First-principles data

With Tersoff (force field), we obtain for rhombohedral ordered Si₀.₅Ge₀.₅ (R3̄m, #166) (under uniaxial strain of +3% in the [112̄0] direction, other dimensions fixed) a strain energy Es of 9.762 meV/atom and an applied uniaxial stress (σ > 0 for tension) of 4.819 GPa.
Calculations on rhombohedral W₂Ta₃C₅ (R3̄m, #166) (+1.5% (0001) biaxial strain) with r2SCAN meta-GGA yield a strain energy Es of 9.587 meV/atom and a mean in-plane stress (negative in compression) of 9.399 GPa.
With AM05, we obtain for InGaAlP3 (P3m1) (+1% biaxial strain in the (0001) plane) a strain energy Es of 2.154 meV/atom and a mean in-plane stress (negative in compression) of 1.595 GPa.
Calculations on monoclinic Ni₃PdSi₄ (Pm, #6) (-1% (100) biaxial strain) with GGA-PBE (remark: doubtful) yield a strain energy Es of 1.464 meV/atom.
With MACE-MPA-0 (machine-learned potential), we obtain for orthorhombic Nb₂TaCN₂ (Imm2, #44) (+1.5% (001) biaxial strain) a strain energy Es of 6.190 meV/atom and a mean in-plane stress (negative in compression) of 5.704 GPa.
With PET-MAD-S 1.6 (machine-learned potential), we obtain for MgHgS2 (R3m) (+1.5% biaxial strain in the (0001) plane) a strain energy Es of 3.033 meV/atom and a mean in-plane stress (negative in compression) of 1.363 GPa.
Calculations on Sr2HfZrO6 (I4/m) (-0.8% biaxial strain in the (001) plane) with DFT-LDA yield a strain energy Es of 1.737 meV/atom and a mean in-plane stress (negative in compression) of -2.667 GPa.
Calculations on orthorhombic Zn₆AuNi₅ (Pmmm, #47) (under uniaxial strain of -1% in the [100] direction) with PET-OMat-S (machine-learned potential) yield a strain energy Es of 0.235 meV/atom and an applied uniaxial stress (σ > 0 for tension) of -0.578 GPa.